When a sheet of 2H-SnS2 (P-3m1) (5 layers) is calculated with HSE06@PBE, the electron affinity is 5.01 eV. As measured, SnS2 (P-3m1) has an electron affinity of 4.16 eV (single crystal, 300 K, slight surface contamination, possible band bending, XPS and IPES).
We ran PBE+D3(BJ) on the trigonal ordered GaP0.5As0.5(11-20) surface (P3m1) (3.9 Å film) and found that its electron affinity is 3.63 eV.